compound & case & functional & remark & result \\
\hline
amorphous mixed oxide of indium, gallium and zinc in the atomic proportions 4:1:1 & In atom (bonded to 6 O; 2.97 Å from the defect) (the higher in shift of 2 such) at interstitial H (charge -1; as a hydroxyl; nearest metals Zn at 2.4 Å, In at 2.5 Å, Zn at 2.7 Å, In at 2.8 Å and In at 3.0 Å) & r²SCAN & not checked against measurements; a learned potential made the glass; it may ionize in a larger cell; metals trap two of the electrons, and in HSE06 such forms are almost never as stable as charge +1; without the cell's charged background, about 0.2 eV higher per unit of positive charge; with the core hole its sign may differ & In 1s binding energy shift in the initial-state approximation, relative to the In mean in the pristine film 0.69 eV; ΔEB(In 1s, initial state) with respect to the same site in the defect-free cell 0.04 eV \\
alpha-germanium & S-vacancy complex (S_Ge–V_Ge), at the measured lattice, charge -1, spin 1/2, about Cs symmetry, nucleus: S with 3 Ge at 2.41 Å, part of the defect, 3.84 Å from the atom with the most spin & HSE & probably depends on the cell's size; sensitive to the k-mesh; the isotropic part lacks core polarization & ³³S A-tensor eigenvalue with the smallest absolute value 0.25 MHz; principal component of A(³³S) with the second-largest magnitude -0.68 MHz; largest-magnitude principal component of A(³³S) -0.80 MHz \\
the aqueous cleavage of the Ge-Ge bond of Ge(GeH3)(OH)2-GeH3 (a cluster model of germanium) by F⁻ & 6 further explicit waters, etchant at 1 mol/L, associative path & ωB97M-V/SMD//B3LYP-D4 & this method missed its lab check; the change with temperature is unreliable; ωB97M-V's barriers for Ge and SiGe are far above those from measured etch rates & largest free energy barrier at 80 °C measured from the reactants or any preceding minimum 116.5 kJ/mol; decadic logarithm of the Eyring–Polanyi rate per bond in s⁻¹ at 80 °C with etchant at 1 mol dm⁻³ -4.4 \\
amorphous phase of GeSe & reaction Ge-Ge + NH3 → Ge-NH2 + H-Ge of one molecule with one Ge-Ge bond, one 2.6 Å bond taken as representative, with the attacked Ge bonded to 3 Se and 1 Ge and the leaving Ge bonded to 2 Se and 1 Ge at angles of 94° and 103° to the bond & r²SCAN on r²SCAN+rVV10 geometries & barely checked against measurements; a learned potential made the glass; other bonds change too; probably about 0.2 eV too low, to judge by coupled cluster on molecules; includes the molecule's move from another atom, where it may react more easily; the attacked bond doesn't fully break & barrier to reaction from the molecule's energetically most favourable state beside the bond 1.93 eV \\
bare monoclinic ZrO2(-111) & C atom (bonded to H and 2 C; one of 4 alike) of intact adsorbed benzotriazole, coverage 0.75 per nm² & HSE06 ΔSCF on r²SCAN+rVV10 geometries & not checked against measurements & core-level C 1s binding-energy shift (relative to C bonded to H and 2 C in gaseous benzotriazole, a mean over 4 such atoms) 0.26 eV \\
α-gallium(III) nitride & Mn–F complex (Mn_Ga–F_i), charge +2, spin 1/2, about Cs symmetry, nucleus: Ga with 4 N at 1.90 to 2.03 Å, 3.51 Å from the atom with the most spin & r²SCAN on HSE06 geometries & may be spin-contaminated & e²qQ/h for ⁶⁹Ga 58.4 MHz; N↑ − N↓ in the atom's Voronoi cell 0.001 electrons \\
amorphous InGaO_x (In/Ga = 1/1) & In atom (bonded to 6 O at 2.10 to 2.27 Å), non-defective cell, melt-quench realization 6 & HSE06 on r²SCAN geometries & such values missed their lab check, which had only other elements; a learned potential made the glass & C_Q(¹¹⁵In) 159 MHz \\
Ru-site Au in amorphous Ru50Zr50 & mean of the per-site values & PBEsol on r²SCAN geometries & not checked against measurements; a learned potential made the glass & substitutional energy with respect to bulk gold and bulk ruthenium -0.49 eV \\
V_Si near the interface of a pseudomorphic Ge film on Si(001) & 4.8 Å into the Si from interface 1, at a site bonded to 4 Si & HSE & one site in one model; this method missed its lab check & A_iso(29Si) of the atom with the highest spin population, q = -1 -367.1 MHz \\
rocksalt magnesia & vanadium-for-Mg substitution, ground-state structure at each charge state q & DD-r²SCAN & not checked against measurements & relaxation volume at charge +2, Fermi level at the top of the valence band 1.6 Å3; relaxation volume in charge state +2 with the Fermi level at the conduction band minimum 22.4 Å3 \\
N on C's site near the interface of nitrided SiO2 on the polar faces of 4H-SiC & 1.4 Å into the 4H-SiC from interface 1, the Si face, (0001), of 4H-SiC against nitrided SiO2 & TASK & one site in one model; one charge is only metastable; the same calculation in HSE06 missed its lab check & (+1/0) charge transition level above the VBM of 4H-SiC 3.12 eV \\
amorphous In-Ga-Zn oxide (In:Ga:Zn = 2:3:1) & mean spectrum of 8 random O atoms, defect-free, quenched sample 5, 1 eV broadening, energy scale calibrated to ZnO's measured peak & r²SCAN with a full core hole & such values missed their lab check; a learned potential made the glass & E_onset (O K-edge, σ = 0.25 Mb) 531.93 eV; spectral centroid Ec of the oxygen K-edge absorption in the range 528 to 548 eV 538.61 eV; photon energy of the 1st of 2 absorption maxima at the oxygen K edge 534.4 eV; O K-edge absorption peak energy (2nd of 2 peaks) 537.1 eV \\